Within r²SCAN with semicore states, an O atom (bonded to 2 Ga and 1 Zn at 1.83 to 1.96 Å) in amorphous InGaZnO4 of low density (5.24 g/cm³) (defect-free, quenched sample 2) (remark: such values missed their lab check; a learned potential made the glass) is found to have a NQCC C_Q for ¹⁷O of -4.46 MHz.